DFT results

compound	space group	method	magnetic moment per atom [μ_B/atom]
CsAsSe2	C2/m	HSE06 hybrid DFT	0.00
KHfF₅	Pnma, #62	r2SCAN meta-GGA	0.00